First-principles data

With r2SCAN+U, we obtain for (VO)3(AsO4)2·2H2O (space group P-1) an elastic stiffness C44 of 43.0 GPa, an elastic stiffness C55 of 44.8 GPa, an elastic stiffness C66 of 56.0 GPa, an elastic stiffness C14 of -2.8 GPa, an elastic stiffness C15 of 3.7 GPa and an elastic stiffness C16 of 3.3 GPa.

Calculations on tetragonal NiZnGe (space group I4/mmm) with DFT (r2SCAN) yield an elastic stiffness C11 of 180 GPa, an elastic stiffness C12 of 72.1 GPa, an elastic stiffness C13 of 102 GPa, an elastic stiffness C33 of 184 GPa, an elastic stiffness C44 of 62.1 GPa and an elastic stiffness C66 of 31.8 GPa.

Calculations on orthorhombic (NH4)2VOF4 (space group Pna21) with r2SCAN+U+rVV10 yield an elastic stiffness C44 of 22.0 GPa, an elastic stiffness C55 of 15.7 GPa and an elastic stiffness C66 of 24.4 GPa.

With DFT (r2SCAN), we obtain for monoclinic Bi2SnF8 (space group C2/m) (remark: elastically unstable) an elastic stiffness C44 of 8.2 GPa, an elastic stiffness C55 of 25.5 GPa, an elastic stiffness C66 of -27.5 GPa, an elastic stiffness C15 of 3.6 GPa, an elastic stiffness C25 of 2.6 GPa and an elastic stiffness C35 of -8.8 GPa.

With DFT (r2SCAN), we obtain for orthorhombic V2Ru5Si (space group Pbam) an elastic stiffness C11 of 506 GPa, an elastic stiffness C12 of 164 GPa, an elastic stiffness C13 of 196 GPa, an elastic stiffness C22 of 510 GPa, an elastic stiffness C23 of 210 GPa and an elastic stiffness C33 of 449 GPa.

Calculations on NiPt (space group P-1) with DFT (r2SCAN) yield an elastic stiffness C11 of 356 GPa, an elastic stiffness C12 of 170 GPa, an elastic stiffness C13 of 145 GPa, an elastic stiffness C22 of 349 GPa, an elastic stiffness C23 of 141 GPa and an elastic stiffness C33 of 362 GPa.

With DFT (r2SCAN), we obtain for monoclinic Fe3Al4 (space group C2/m) an elastic stiffness C44 of 109 GPa, an elastic stiffness C55 of 106 GPa, an elastic stiffness C66 of 102 GPa, an elastic stiffness C15 of -7.0 GPa, an elastic stiffness C25 of -0.4 GPa and an elastic stiffness C35 of 3.8 GPa.

With r2SCAN+rVV10, we obtain for triclinic C12H12FNO3 (space group P-1) an elastic stiffness C11 of 29.8 GPa, an elastic stiffness C12 of 5.4 GPa, an elastic stiffness C13 of 8.5 GPa, an elastic stiffness C22 of 14.8 GPa, an elastic stiffness C23 of 13.5 GPa and an elastic stiffness C33 of 25.6 GPa.

With DFT (r2SCAN), we obtain for orthorhombic Ba2InGaO5 (space group Cmc21) an elastic stiffness C44 of 42.3 GPa, an elastic stiffness C55 of 42.8 GPa and an elastic stiffness C66 of 48.6 GPa.

Calculations on monoclinic SrSi(AsO4)2 (space group C2/m) with DFT (r2SCAN) yield an elastic stiffness C46 of -16.5 GPa.

Calculations on ScNb2Ga2 (space group P4/mbm) with DFT (r2SCAN) yield an elastic stiffness C11 of 254 GPa, an elastic stiffness C12 of 63.2 GPa, an elastic stiffness C13 of 102 GPa, an elastic stiffness C33 of 213 GPa, an elastic stiffness C44 of 116 GPa and an elastic stiffness C66 of 86.8 GPa.

With DFT (r2SCAN), we obtain for Ba2PtIrN2 (space group Pmmm) an elastic stiffness C11 of 326 GPa, an elastic stiffness C12 of 47.1 GPa, an elastic stiffness C13 of 46.0 GPa, an elastic stiffness C22 of 260 GPa, an elastic stiffness C23 of 60.7 GPa and an elastic stiffness C33 of 132 GPa.

With DFT (r2SCAN), we obtain for cubic Ta2MoIr (space group Fm-3m) an elastic stiffness C11 of 438 GPa, an elastic stiffness C12 of 187 GPa and an elastic stiffness C44 of 120 GPa.

Calculations on tetragonal BiZrSi2O8 (space group I-4m2) with DFT (r2SCAN) yield an elastic stiffness C11 of 336 GPa, an elastic stiffness C12 of 55.7 GPa, an elastic stiffness C13 of 128 GPa, an elastic stiffness C33 of 410 GPa, an elastic stiffness C44 of 85.8 GPa and an elastic stiffness C66 of 32.7 GPa.

Calculations on monoclinic Cu2ZnSnTe3Se (space group Cm) with r2SCAN+rVV10 yield an elastic stiffness C46 of 0.0 GPa.

Calculations on hexagonal Ti5AlGe3 (space group P63/mcm) with DFT (r2SCAN) yield an elastic stiffness C11 of 256 GPa, an elastic stiffness C12 of 95.7 GPa, an elastic stiffness C13 of 60.9 GPa, an elastic stiffness C33 of 270 GPa and an elastic stiffness C44 of 77.6 GPa.